Formula  System  Functional  Acceptor transition level relative to the valence band maximum [eV]  Ionization energy of the deepest defect level, measured from the nearer band edge [eV]
monoclinic GeP  C_i  r2SCAN+rVV10, against HSE06's band edges  0.47  0.47